t-Hf$_{0.5}$Zr$_{0.5}$O$_{2}$ (101) slab in vacuum (P42/nmc, 6 cation layers), indexed on a 3.6 × 3.6 × 5.2 Å cell, Hf and Zr in alternate planes, with 2 H2O taken up on each face, doped with 1 La for Hf and 1 interstitial H per 45 Å² cell, dopants in the second cation layer at the face with the higher vacuum level before doping
functional: PBEsol on r2SCAN+rVV10 geometries
remark: the same calculation in r2SCAN+rVV10 missed its lab check
segregation energy from the film's middle (negative if favorable): -0.581 eV per La

slab model of the orthorhombic Pca21 ZrO$_{2}$ (111) surface (free-standing, 6 cation layers), polar axis c, with 1 × (OH⁻ added on the positive face and H⁺ added on the negative face), doped with 2 La for Zr and 1 O vacancy per 46 Å² cell, dopants in the outermost cation layer at the polarization's negative face
functional: one-shot HSE06 on r2SCAN+rVV10 orbitals and geometries
remark: the same calculation in r2SCAN+rVV10 missed its lab check; includes a lasting rearrangement of the host; the doped film is only metastable with the dopants in the middle
segregation energy from the film's middle (negative if favorable): -1.031 eV per La

a free-standing (001) film of 6 cation layers cut from antipolar orthorhombic (Pbca) HfO2, indexed on a 10.0 × 5.2 × 5.0 Å cell, bare, doped with 1 La for Hf and 1 interstitial H per 52 Å² cell, dopants in the second cation layer
functional: PBEsol on r2SCAN+rVV10 geometries
remark: the same calculation in r2SCAN+rVV10 missed its lab check; includes a move of the H to the surface; includes a rearrangement of a face with the dopants in the middle
segregation energy from the film's middle (negative if favorable): -0.914 eV per La

a free-standing (0001) film of 7 cation layers cut from α (corundum, R-3c) Al2O3, indexed on a 4.8 × 4.8 × 13.0 Å cell, 2×2 cell, bare, doped with 1 La for Al per 78 Å² cell, dopants in the second cation layer
functional: PBEsol on r2SCAN+rVV10 geometries
remark: the same calculation in r2SCAN+rVV10 missed its lab check
segregation energy from the film's middle (negative if favorable): -1.516 eV per La